When an individual H₂ molecule on an unsupported graphene monolayer containing a single-ring six-vacancy cluster with 6 N_C substitutions on its rim is calculated with rev-vdW-DF2 on r²SCAN+rVV10 geometries (remark: r2SCAN+rVV10 missed its lab check on the few such cases measured; the molecule can also react with the sheet; partly strain, at r2SCAN+rVV10's lattice constant), the energy of the penetration transition state with respect to the free gas is 0.145 eV and the E_a for membrane permeation (from the physisorbed state) is 0.238 eV.

When one N₂ molecule on free-standing nanoporous monolayer h-BN (one six-atom ring removed, 6 rim atoms each terminated by one H) is calculated with HSE06-D3(BJ) on r²SCAN+rVV10 geometries (remark: r2SCAN+rVV10 missed its lab check on the few such cases measured; partly strain, at r2SCAN+rVV10's lattice constant), the energy of the penetration transition state with respect to the free gas is 1.63 eV and the E_a for membrane permeation (from the physisorbed state) is 1.73 eV.

When one Ne atom on free-standing graphene with a divacancy is calculated with HSE06-D3(BJ) on r²SCAN+rVV10 geometries (remark: r2SCAN+rVV10 missed its lab check on the few such cases measured; partly strain, at r2SCAN+rVV10's lattice constant), the energy of the penetration transition state with respect to the free gas is 6.06 eV and the E_a for membrane permeation (from the physisorbed state) is 6.09 eV.

When one O2 molecule on free-standing monolayer 1H-MoS2 with one S vacancy in the upper face is calculated with HSE06-D3(BJ) on r²SCAN+rVV10 geometries (remark: r2SCAN+rVV10 missed its lab check on the few such cases measured; bonds of the sheet break open; one such state, which may not be the lowest), the energy relative to the free gas (dissociated and chemisorbed) is -3.34 eV.